DFT results

With harmonic transition-state theory on RPBE//rev-vdW-DF2, we obtain for the reaction SiH4* → SiH3* + H* on Ru(0001) precovered with 11.8 F per nm² (1.02 nm² cell) (remark: the barrier may be too high, as the path starts above the reactants' lowest state; the layer rearranges into a higher form than its reference, and a lower one may exist; a lower path, on which other bonds change too, may exist; the barrier may be too low, as DFT didn't follow the whole path; any barrier to entering the layer is left out) a log10 γ (reaction probability per gas-phase collision with the surface, no blocking by the layer, 300 °C) of -13.8.